Computed values

[optB88-vdW//rev-vdW-DF2] dissociation of adsorbed RhCl(CO)2 into adsorbed Rh(CO)2 and Cl on C2H5-precovered Al/Rh-terminated RhAl(110) (4.0 C2H5/nm²), 1.01 nm² cell (remark: the same calculation in rev-vdW-DF2 missed its lab check on clean surfaces' barriers; the clean surface's value is doubtful): energy of the transition state less that on the clean surface, both relative to the gas = 0.18 eV
[r²SCAN] baddeleyite (ZrO2), Si_{Zr}-N_{O}, charge -1, at a 4-fold site of O, C1 symmetry, local vibrational mode: the highest of 3, mainly a stretch of O-Si (remark: its lab check passed, but had no case like this): isotope shift of the harmonic wavenumber (³⁰Si in place of ²⁸Si at the defect's Si) = -7.9 cm-1
[HSE06 on r2SCAN geometries] amorphous In-Ga-O with In:Ga = 1:1, O atom (bonded to 2 In and 1 Ga at 1.91 to 2.13 Å), defect-free, quenched sample 6 (remark: such values missed their lab check; a learned potential made the glass): quadrupole coupling C_Q of ¹⁷O = 5.01 MHz
[PBE0-D3(BJ) on r2SCAN+rVV10 geometries] amorphous As2Se3, one triplet O2 molecule, at one cell's bottleneck, centred 1.79 Å from the nearest atom of the undisturbed glass, closest contact O to Se 2.81 Å (remark: not checked against measurements; a learned potential made the glass; the search can miss sites where the gas takes an electron or reacts; a lower path may be missing; the top is approximate, as no saddle converged): barrier to permeation (highest point of the easiest path through the glass, relative to the free gas) = 0.79 eV, barrier to diffusion (highest point of the easiest path through the glass, relative to the lowest site) = 0.85 eV
[HSE06] alpha-quartz SiO2, C_{Si}-C_{O}, in its lowest form at each charge (remark: the supercell may bias an open shell's anisotropy; depends on the cell's size; not checked against measurements): transition level above the valence band top at a hydrostatic volume change of -1.5% (+1/0) = 3.354 eV, transition level above the valence band top at a hydrostatic volume change of +1.5% (+1/0) = 3.258 eV, transition level above the valence band top at -2% biaxial strain in the (001) plane (+1/0) = 3.441 eV, transition level above the valence band top at +2% biaxial strain in the (001) plane (+1/0) = 3.190 eV, transition level above the valence band top at -1% strain under uniaxial stress along [100] in the most favourable orientation (+1/0) = 3.353 eV, transition level above the valence band top at +1% strain under uniaxial stress along [100] in the most favourable orientation (+1/0) = 3.255 eV
[PBEsol] individual Ta adatom on Rh(111) at +3% (tensile) in-plane biaxial strain (remark: not checked against measurements): hopping diffusion barrier in the easiest direction = 0.409 eV
[r2SCAN ΔSCF] amorphous In-Zn-O with In:Zn = 1:2, O atom (of a hydroxyl; neighbours Zn at 2.11 Å (which has 5 O), Zn at 2.13 Å (4 O), In at 2.32 Å (5 O); H at 0.989 Å; 0.99 Å from the defect) at interstitial H (charge +1; as a hydroxyl; nearest metals Zn at 2.4 Å, Zn at 2.5 Å, Zn at 2.6 Å, In at 2.7 Å and Zn at 3.0 Å) (remark: a learned potential made the glass; without the cell's charged background, about 0.2 eV higher per unit of positive charge): core-level O 1s binding-energy shift (relative to its element's mean in the defect-free film) = 1.41 eV
[r2SCAN+rVV10] a free-standing (011) film of 8 cation layers cut from polar orthorhombic (Pca21) Hf0.5Zr0.5O2, polar axis c, Hf and Zr in alternate planes, bare (remark: not checked against measurements; it may have no barrier to the lower form; only metastable): mean bond length in cation layer 7 (counted from the polarization's positive face) = 2.119 Å, mean bond length in cation layer 8 (counted from the polarization's positive face) = 2.083 Å